Computed values

trigonal AcFeO6Sb (P-31c, no. 163) | HSE06 | calculated direct gap E_g^dir: 1.54 eV | bandgap calculated with spin–orbit coupling (SOC): 1.45 eV